DFT results

formula	symmetry	system	theory	remark	transition level above the bulk valence band (+1/-1, in the bulk) [eV]
InP	F-43m	P vacancy at the P core of the Lomer edge dislocation, Burgers vector 1/2⟨110⟩, line along ⟨110⟩, glide plane (001), core structure: 5/7 ring, one defect per 16.7 Å of line	r²SCAN	not checked against measurements; the crystal between the cell's cores is strongly sheared	0.76